Calculated properties

[binary-encounter-Bethe (BEB) theory on G0W0 levels//ωB97X-D3(BJ)] gaseous GaMe2(CH2SiMe3), name: dimethyl(trimethylsilylmethyl)gallium (remark: not checked against measurements): electron energy at the peak of the ionization cross section = 70 eV
[binary-encounter-Bethe (BEB) theory on G0W0 levels//ωB97X-D3(BJ)] gaseous PbH4, name: lead tetrahydride (remark: not checked against measurements; too low, as an outer core shell is left out): electron energy at the peak of the ionization cross section = 54 eV
[binary-encounter-Bethe (BEB) theory on G0W0 levels//ωB97X-D3(BJ)] gaseous Sr(C5Me5)2, name: bis(pentamethylcyclopentadienyl)strontium (remark: not checked against measurements): electron energy at the peak of the ionization cross section = 68 eV
[binary-encounter-Bethe (BEB) theory on Hartree-Fock orbitals with an ωB97M-V threshold] gaseous TeH(NHtBu), name: (tert-butylamido)hydridotellurium (remark: not checked against measurements): electron energy at the peak of the ionization cross section = 69 eV
[binary-encounter-Bethe (BEB) theory on G0W0 levels//ωB97X-D3(BJ)] gaseous B(iPr)Cl2, name: dichloro(isopropyl)borane (remark: not checked against measurements): electron energy at the peak of the ionization cross section = 71 eV
[binary-encounter-Bethe (BEB) theory on G0W0 levels//ωB97X-D3(BJ)] gaseous GaBr3(thf), name: tribromo(tetrahydrofuran)gallium (remark: not checked against measurements): electron energy at the peak of the ionization cross section = 70 eV
[binary-encounter-Bethe (BEB) theory on G0W0 levels//ωB97X-D3(BJ)] gaseous AlH2(OiPr), name: dihydrido(isopropoxo)aluminium (remark: not checked against measurements): electron energy at the peak of the ionization cross section = 72 eV
[binary-encounter-Bethe (BEB) theory on G0W0 levels//ωB97X-D3(BJ)] gaseous Al(OiPr), name: isopropoxoaluminium (remark: not checked against measurements): electron energy at the peak of the ionization cross section = 69 eV